rev-vdW-DF2 run on adsorbed CNH2 on Hf/N-terminated HfN(100) (remark: the program warned about an electronic state) finished: shortest bond from adsorbate C to surface N = 1.46 Å, shortest bond from adsorbate C to surface Hf = 2.35 Å, shortest bond from adsorbate N to surface Hf = 2.42 Å, C-N bond length within the adsorbate = 1.53 Å, longest N-H bond length within the adsorbate = 1.03 Å
harmonic transition-state theory on r2SCAN+rVV10//rev-vdW-DF2 run on CH3C(CH)O* dissociation to CH3CCH* + O* at the (110) surface of molybdenum (remark: the same calculation in rev-vdW-DF2 missed its lab check on barriers) finished: log10 of the forward rate constant in s⁻¹ (200 °C) = 12.1, log10 of the forward rate constant in s⁻¹ (300 °C) = 12.3, log10 of the forward rate constant in s⁻¹ (400 °C) = 12.4, log10 of the backward rate constant in s⁻¹ (300 °C, per site at unit coverages) = -9.2
scalar-relativistic r2SCAN run on neutral Li atom interacting with a neutral Y atom in vacuum, yttrium projectile, lithium target at rest, energies in the laboratory system, classical scattering by the repulsive branch of the lowest state identified (remark: not checked against measurements) finished: nuclear stopping cross section (at 1381 eV) = 389 eV Å², nuclear stopping cross section (at 4143 eV) = 578 eV Å², nuclear stopping cross section (at 13811 eV) = 795 eV Å², nuclear stopping cross section (at 41432 eV) = 867 eV Å²
transition-state theory on r2SCAN+rVV10 run on Si0.5Ge0.5 (001) 2x1, clean, fully strained to Si, in-plane strain −2.0%, reaction GeH4(g) → GeH3* + H* (dissociative adsorption) at the two atoms of one dimer (bare Ge and bare Ge), surface cell area 2.36 nm² (remark: this method missed its lab check on barriers; one random arrangement of the alloy) finished: log10 of the rate of crossing the barrier in s⁻¹ (from the gas at 1 Torr, per free site, 400 °C) = 0.8, log10 of the rate of crossing the barrier in s⁻¹ (from the gas at 1 Torr, per free site, 600 °C) = 1.4, log10 of the rate of crossing the barrier in s⁻¹ (from the gas at 1 Torr, per free site, 800 °C) = 1.8, log10 of the rate of crossing the barrier in s⁻¹ (from the gas at 1 Torr, per free site, 1000 °C) = 2.1, log10 of the rate constant of crossing the barrier in s⁻¹ (from the adsorbed state, 400 °C) = 7.5, log10 of the rate constant of crossing the barrier in s⁻¹ (from the adsorbed state, 600 °C) = 8.6